Computed values

r2SCAN+SOC predicts that tetragonal CaAl2Te4 in P4/nbm has a ni at 900 K of 3.6e+15 cm⁻³.